Computed values

α-quartz SiO2 (P3221), Zr on Si's site next to interstitial H, charge 0, spin 1/2, about C1 symmetry, nucleus: O with 2 Si at 1.61 Å, 3.72 Å from the atom with the most spin
functional: HSE06
remark: this charge is never the stable one
net p spin on the atom (in its PAW sphere): 0.015 electrons